Simulation summary

| Compound | Symmetry | System | Functional | Volume [Å³/atom] |
|---|---|---|---|---|
| InVP2Br2 | No. 187 | under uniaxial strain of -3% in the [1-100] direction | PBE+D3(BJ) | 22.5 |
| Ti2PtPdSi4 | No. 6 | 5 GPa | r²SCAN | 14.3 |